First-principles data

a (V_N + 2H) defect near the interface of Si3N4 with the Si(001) substrate (within non-crystalline Si3N4, 3.7 Å from interface no. 1) was studied in HSE06 (remark: one site in one model; the defect moves or rebonds away from this site; not checked against measurements), where its binding energy (positive if bound) relative to 2 separate atoms of interstitial H 4.3 Å into the amorphous Si3N4 (Fermi level at the CBM of Si) equals 1.40 eV.